First-principles data

DFT-r2SCAN run on tetragonal Sr₂InGe₂ (space group #127) finished: volume = 27.4 Å³ per atom
r2SCAN + SOC run on monoclinic Rb₃Cd₂SbO₆ (space group #12) finished: valence spin splitting = 0.00 meV, valence spin splitting coefficient α = 0.00 eV Å, conduction spin splitting = 0.00 meV, conduction spin splitting coefficient α = 0.00 eV Å